monoclinic hafnium(IV) oxide in P2$_{1}$/c, monoclinic, F$_\text{O}$–Mg$_\text{Hf}$ complex, charge 0, spin 1/2, on the O site with 3 Hf at a mean 2.08 Å, about C1 symmetry, nucleus: O with 3 Hf at 2.04 to 2.18 Å, 2.64 Å from the atom with the most spin by r²SCAN on HSE06 geometries (remark: this charge is never the stable one) => net spin on the atom (in its Voronoi cell) 0.080 electrons
4H-carborundum, Si-site vanadium complexed with a H interstitial, 4H polytype, charge 0, spin 1, on the quasi-cubic site of Si, about Cs symmetry, nucleus: Si with 4 C at 1.84 to 1.93 Å, 2.73 Å from the atom with the most spin, mean of 2 alike by HSE06 => net spin on the atom (in its Voronoi cell) 0.015 electrons, net s spin on the atom (in its PAW sphere) 0.004 electrons, net p spin on the atom (in its PAW sphere) 0.002 electrons, net d spin on the atom (in its PAW sphere) 0.004 electrons